Calculated properties

With hybrid DFT (HSE06), we obtain for a defect pair of a nitrogen dopant on an oxygen site and a strontium dopant on a hafnium site in HfZrO4 (HZO) (Pc) (polar orthorhombic phase, Hf and Zr in alternate (001) planes, charge +2, spin 1/2, on the O site with 2 Hf and 1 Zr at a mean 2.11 Å, about C1 symmetry, nucleus: Zr with 7 O at 2.05 to 2.44 Å, 3.3 Å from the atom with the most spin) (remark: the isotropic part lacks core polarization) a Zr-91 spin-dipolar hyperfine constant A_dip (A∥ = A_iso + 2A_dip) of -2.06 MHz. With DD-PBE0 on HSE06 geometries, we obtain for a defect pair of a chlorine dopant on an oxygen site and a vacant oxygen site in monoclinic zirconia (charge 0, spin 1/2, on the O site with 3 Zr at a mean 2.09 Å and the O site with 3 Zr at a mean 2.09 Å, about C1 symmetry, nucleus: Zr with 6 O at 2.03 to 2.32 Å and 1 Cl at 2.47 Å, 4.59 Å from the atom with the most spin) (remark: hardly checked against measurements for such a metal; the orbital term is left out, and may be large; the isotropic part lacks core polarization) a Zr-91 spin-dipolar hyperfine constant A_dip (A∥ = A_iso + 2A_dip) of -0.69 MHz.